Q: What does r²SCAN give for fischesserite (Ag3AuSe2)?
A: The single-axis rms displacement u_rms (Ag, 0 K) is 0.051 Å, the single-axis rms displacement u_rms (Au, 0 K) is 0.043 Å and the single-axis rms displacement u_rms (Se, 0 K) is 0.048 Å.